Calculated properties

compound, symmetry, expt., method, result
EuAg2InS4, I-42m, -, r2SCAN meta-GGA, Eu atomic magnetic moment μ(Eu) 6.67 Bohr magnetons
EuPdAl4Si2, P4/mmm, -, r2SCAN meta-GGA, total magnetic moment per atom 0.87 μB per atom
HfTiTa2B4, Pmm2, -, r2SCAN meta-GGA, shear modulus μ 197 GPa; Young's modulus 467 GPa; Poisson's ratio ν 0.19; density ρ 11.4 g/cc; modulus of hydrostatic compression 248 GPa; universal anisotropy index A^U 0.14
Na2LiCuF6, P21/c, -, r2SCAN meta-GGA, total magnetic moment per atom 0.00 μB per atom
CdGaF5·7H2O, P-1, CdGaF5(H2O)7 (phase not stated): refractive index = 1.45 (at 589 nm), r2SCAN+rVV10 shifted to the HSE06 gap, long-wavelength refractive index 1.45; clamped-ion dielectric permittivity ε(∞) 2.10; refractive index at a wavelength of 589 nm 1.46; optical birefringence (λ → ∞) 0.025; birefringence Δn at 589 nm 0.025; reciprocal dispersive power 89
PbGaTeO6, P-31c, -, r2SCAN meta-GGA, Re(ε) at 633 nm 4.4; imaginary part of the dielectric function at 633 nm 2.3
Ba2Zn4SnGe3, P-4m2, -, r2SCAN meta-GGA, enthalpy of formation -0.44 eV per atom
Er4Sb3, I-43d, -, r2SCAN+rVV10, wavelength of the reflectance dip 560 nm; reflectivity at the dip 32 %